Calculated properties

formula & symmetry & system & theory & remark & result \\
\hline
Mn-Co-Ni compound Mn₄Co₃Ni & No. 139 & (100) slab, 4.0 Å film & HSE12 & - & calculated energy band gap 0.00 eV \\
(100) orthorhombic V₂O₅ surface & No. 59 & 3.5 Å film & SG4 & doubtful: it includes the strain energy of another functional's geometry & surface energy γ 0.36 J/m2 \\
barium platinum arsenide (Ba₆PtAs₂) & No. 12 & (010) slab, 6.9 Å film & r2SCAN & doubtful: it includes the strain energy of another functional's geometry & surface energy γ 0.49 J/m2 \\
HfSi4Ge2C7 & Cm & - & r2SCAN & - & crystallographic density D_x 5.359 g/cm³; avg. NN distance r_NN 1.913 angstrom; a-axis lattice constant 23.13 angstrom; unit-cell edge length b 3.179 angstrom; cell parameter along the c axis 4.467 angstrom; interaxial angle β in the conventional cell 101.1 ° \\
calcium bismuth zirconium oxide (CaBi₂ZrO₆) & No. 146 & neutral V_O defect (2-fold site), 30-atom cell & HSE06 & - & mean outward NN displacement Δr around the defect 0.203 angstrom; largest host-atom relaxation distance 0.602 angstrom \\
MgZrPdZn & F-43m & (110) surface, 18.3 Å film & HISS & - & calculated energy band gap 0.00 eV \\
(100) Bi₂O₂Se surface & No. 15 & 16.5 Å film & PBEsol & - & surface energy γ 0.23 J/m2 \\
PdAu4Ag4 & I4/mmm & - & PBEsol & - & ΔE_f -0.08 eV atom⁻¹ \\
Zr2Ga & P63/mmc & neutral Zr interstitial, 36-atom cell, Ga-rich & r2SCAN+SOC & doubtful: it includes the strain energy of another functional's geometry & formation energy 5.29 eV \\
calcium iridium phosphide (CaIrP) & No. 109 & (100) slab, 8.3 Å film & vdW-DF2 & - & work function φ 3.75 eV \\
Ir2CoZn & R3m & (11-20) surface, 4.0 Å film & PBEsol & - & avg. NN distance r_NN 2.465 angstrom; slab thickness d between the centres of the outermost atoms 2.831 angstrom; closest atom–atom distance 2.267 angstrom \\
(001) Cs₂IrOCl₅ surface & No. 63 & 12.9 Å film & PBEsol & - & electron affinity χ 5.28 eV \\
ErTl & Pm-3m & - & HISS & - & total magnetic moment per atom 1.63 μ_B/atom \\
GeSb₂Te₄ & No. 160 & In_Sb defect (site 2 of 2), 1 in 8 & HSE06 & - & calculated maximum gap around the Fermi energy 0.402 eV; calculated E_LUMO − E_HOMO 0.402 eV \\
cesium rubidium rhodium oxide (CsRb₃RhO₄) & No. 8 & - & r2SCAN & - & calculated energy band gap 1.12 eV \\
Ti-Ta-In compound Ti₅TaIn₄ & No. 123 & - & PET-OMat-S (machine-learned potential) & - & bulk modulus K 97 GPa \\
Ti-Ta-Nb compound TiTa₂Nb₆ & No. 12 & (001) slab, 15.1 Å film & r2SCAN & - & work function φ 3.89 eV \\
Y-Sc-Pt-Al compound YScPt₄Al₂ & No. 187 & Sn_Al defect, 1 in 8 & r2SCAN & - & electronic DOS in a window of about ±0.4 eV centered on the Fermi energy 0.478 states/eV per atom \\
HfNb2C3 & P-3m1 & - & r2SCAN & - & ΔE_f -0.86 eV atom⁻¹ \\
Ta-Cu-Ga compound Ta₄CuGa & No. 124 & Ti_Ta defect, 1 in 16 & r2SCAN & - & a-axis lattice constant 6.261 angstrom; cell parameter along the c axis 4.994 angstrom; doped-site bond distance d_avg, averaged over the 5 nearest neighbours 2.673 angstrom; relative change in volume per atom -0.227 % \\
Li-Ba-Bi compound LiBaBi & No. 194 & (11-20) slab, 5.0 Å film & revTPSS & - & electron affinity χ 2.08 eV \\
Ti5Co6Cu & Immm & (001) surface, 18.1 Å film & PET-OMat-S (machine-learned potential) & - & surface energy γ 2.00 J/m2 \\
AgIn₂AsSe₂ & No. 119 & - & GAM & - & bulk modulus K 36 GPa \\
calcium rhodium germanide (CaRh₂Ge₂) & No. 139 & Hf_Ca defect, 1 in 5 & r2SCAN & - & substitutional energy 1.60 eV \\